a-InGaZnO4 at a low density of 4.75 g/cm³, O atom (of a hydroxyl; neighbours In at 2.18 Å (which has 5 O), In at 2.26 Å (5 O), In at 2.28 Å (5 O); H at 0.999 Å; 1.0 Å from the defect) at interstitial H (charge +1; as a hydroxyl; nearest metals In at 2.5 Å, In at 2.5 Å, Zn at 2.6 Å, In at 2.7 Å and In at 2.7 Å) by LAK ΔSCF on r2SCAN geometries (remark: a learned potential made the glass; without the cell's charged background, about 0.2 eV higher per unit of positive charge) -> O 1s core-level shift (CLS) from the mean O binding energy in the pristine film 1.84 eV
atomic O adsorbed on amorphous Al2O3 with 7.2 F per nm², coverage of 0.90 nm⁻² by RPBE-D3//r2SCAN+rVV10 (remark: not checked against measurements; one small patch, and a learned potential made the glass; the surface is metastable, as it has a lower form; a bond of the surface opens) -> adsorption energy E_ads (negative = exothermic) -2.07 eV, ΔE_ads relative to ½ O2(g) 0.82 eV
amorphous SiOC (9 at.% C, no H, modeled as Si42C10O64), reaction Si-C + HF → Si-F + H-C of one molecule with one Si-C bond, for one 2.05 Å bond picked to give a low-energy transition state, where C bonded to 4 Si (at 100°, 101° and 113° to the bond) is displaced from Si bonded to 2 O and 2 C by PBE0-D3(BJ) on r2SCAN+rVV10 geometries (remark: the same calculation in r2SCAN+rVV10 missed its lab check on reaction energies; the glass is a bond-switching model) -> energy change on reaction, starting from the free gas and the gas-free glass (negative when favoured) -1.29 eV
bare TiSi2 (C54) (001), reaction HfCl4 → HfCl3* + Cl* at a full inhibitor layer of butanethiol (bound by BuSH → C4H9S* + H*; 5.1 per nm²), 1.57 nm² surface unit cell by r2SCAN+rVV10 (remark: an unconfirmed saddle; the inhibitors move aside, over an unknown barrier; the slab has a lower form) -> partial charge of the reacting Hf atom at the transition state from Bader analysis 2.22 e, partial charge of the reacting Cl atom at the transition state from Bader analysis -0.68 e
PO(a) → O(a) + P(a) dissociation step on the Al-terminated Al3Ti(110) facet by harmonic transition-state theory on rev-vdW-DF2 (remark: this method missed its lab check on barriers; the saddle is mainly another motion than the bond's breaking) -> log10 of the rate constant of the forward reaction in s⁻¹ at 200 °C 11.4, log10 of the rate constant of the forward reaction in s⁻¹ at 300 °C 11.6, log10 of the rate constant of the forward reaction in s⁻¹ at 400 °C 11.8, log10 kb (s⁻¹ per site, unit coverages) at 300 °C -2.5
Rh(C2H4)Cp adsorbed on Rh(211) by RPBE//rev-vdW-DF2 (remark: the same calculation in rev-vdW-DF2 missed its lab check) -> formation energy E_f with respect to solid rhodium and gaseous CH4 and H2 7.87 eV
heavily titanium-doped β-Ga2O3 (C2/m) with dopants occupying 8.33% of the gallium sites (3.2×10²¹ atoms/cm³), ordered array of neutral impurities, 6 nearest-neighbor O, pure host's r2SCAN lattice, spin-orbit coupling neglected by LAK on r2SCAN geometries (remark: not checked against measurements) -> mean energy of the minority-spin Ti d level in the conduction band (above the valence band edge) 6.32 eV, bottom of the minority-spin Ti d level in the conduction band (above the valence band edge) 5.21 eV, top of the minority-spin Ti d level in the conduction band (above the valence band edge) 8.51 eV, electron occupancy of the spin-down (minority) Ti d level in the conduction band 0.0 %, share on Ti of the minority-spin Ti d level in the conduction band 65 %
dimolybdenum nitride in No. 141, freestanding nanowire (growth direction [100], diameter 0.8 nm), wire stoichiometry Mo12N6, 18 atoms in the 1D unit cell, temperature 300 K, axial current flow by r2SCAN (remark: not checked against measurements; partly reconstructed from the ideal cut) -> conductance in the ballistic limit 4.31 G₀, ballistic conductance per unit cross-sectional area 0.660 ×10¹⁵ S/m², Sharvin conductance per unit area relative to the bulk value 0.716, bulk-normalized conductivity (CRTA, same τ as bulk) 0.793